Simulation summary

* V₃Al (space group Pm3̄n), uniaxial strain ε = +1.5% along [110]: GGA-PBEsol D(E) averaged from about 0.2 eV below to about 0.2 eV above EF 1.585 states/eV per atom, largest single-site spin moment (m_max) 0.000 Bohr magnetons, total energy per atom referenced to zero strain -4.479 meV atom⁻¹, axial stress under uniaxial loading (tensile positive) 0.412 GPa